DFT results

PBE+U predicts that Ba2GdRu4Ge16 (space group I4/mmm, #139) has a largest spin moment on one atom of 6.930 μB.